- rock-salt magnesium monoxide, N-on-O substitution (NO), charge +2, spin 1/2, about C2v symmetry, nucleus: Mg with 5 O at 1.93 to 2.16 Å and 1 N at 1.98 Å, 1.98 Å from the atom with the most spin, mean of 2 alike: r²SCAN on HSE06 geometries (remark: this charge is never the stable one; the isotropic part lacks core polarization) ²⁵Mg isotropic hyperfine coupling constant 2.18 MHz, magnesium-25 anisotropic HFCC b defined by A∥ = a_iso + 2b -0.27 MHz